When the H-capped Ge(100)-(2×1) dimer surface, one H per dimer atom, after Br substitution of 4.7 H per square nanometre (1.28 nm² cell) is calculated with HSE06//r2SCAN+rVV10 (remark: r2SCAN+rVV10 missed its lab check on level shifts), the valence-band maximum (VBM) of the upper half-slab on the absolute vacuum scale is -6.20 eV and the E_CBM − E_vac for the slab's top half is -4.45 eV. When a free-standing (111) film of 2 cation layers cut from non-polar orthorhombic (Pbcn) HfO2 (indexed on a 4.9 × 5.7 × 5.2 Å cell, bare) is calculated with HSE06 on r2SCAN+rVV10 geometries (remark: not checked against measurements; it may have no barrier to the lower form; only metastable), the γ_surf (mean of both faces) is 1.3 J/m^2, the energy with respect to the bulk monoclinic (P21/c) phase is 1063.3 meV per cation and the absolute vacuum-level difference between the two surfaces is 0.00 eV.